DFT results

indium monotelluride (InTe) (I4/mcm, #140), (1 0 1) facet, t_film = 5.4 Å by GGA-PBEsol => CBM depth below vacuum 4.1 eV
Fr2TaCl6 (Fm-3m, #225) by r2SCAN-L => DOS within ~0.2 eV of E_F 1.376 states/eV per atom